Calculated properties

| Formula | Case | Functional | Remark | H passivation (binding) energy vs. interstitial H at 5.8 Å depth in Al0.25Ga0.75N, E_F − E_VBM = 0 in Al0.25Ga0.75N, positive if bound [eV] |
|---|---|---|---|---|
| •Al≡N3 dangling bond with an added H, near the interface of Si3N4 on polar-face Al0.25Ga0.75N | 0.7 Å into the Al0.25Ga0.75N from interface 1, the metal face, (0001), of Al0.25Ga0.75N against Si3N4 | hybrid DFT (HSE06) | one site in one model; a lower structure may be missing; a form with H as a separate proton is probably lower; not checked against measurements | -3.62 |